Computed values

We ran PBEsol on HSE06 geometries on the Ga_Mg-Ti_Mg complex in rock-salt MgO (charge 0, spin 1/2, about C2v symmetry, nucleus: Mg with 6 O at 2.01 to 2.12 Å, 5.0 Å from the atom with the most spin, mean of 2 alike) (remark: this charge is never the stable one) and found that its ²⁵Mg NQCC is -4.71 MHz and its site spin magnetisation (Voronoi-cell integration) is -0.001 electrons.